Computed values

Compound & System & Functional & Remark & Distance from O to its nearest bonded Hf neighbour [Å] & Longest O–Hf bond length [Å] & Distance from surface O to the bonded N atom of the adsorbate [Å] & Length of the hydrogen bond accepted from oxygen, measured between H and the acceptor [Å] \\
\hline
(001)-oriented monoclinic HfO$_2$ after surface hydroxylation (7.6 × 10¹⁴ OH/cm² in bridging sites) & surface O atom (bonded to 2 Hf, and to N of the adsorbate; accepting an H bond from O; 0.2 Å below the adsorbate-free surface's top heavy atom) beside reacted NF3 (split into NO (with O from the slab, on O) and 3 × F (on Hf)), adsorbate coverage of 0.95 per nm² & r²SCAN+rVV10 & other products may be lower & 2.20 & 2.21 & 1.56 & 1.72 \\